Simulation summary

1. orthorhombic MnFeCo2Ni4 [No. 25]: AM05 (remark: doubtful: it includes the strain energy of another functional's geometry) formation enthalpy -0.03 eV atom⁻¹
2. monoclinic Cd2Si2P3I3 [No. 8]: rev-vdW-DF2 formation enthalpy -0.16 eV atom⁻¹
3. tetragonal NaFeTi2O6 [No. 99]: PBE+U formation enthalpy -2.68 eV atom⁻¹
4. orthorhombic Co2CSe [No. 31]: PET-OMat-S (machine-learned potential) formation enthalpy 0.15 eV atom⁻¹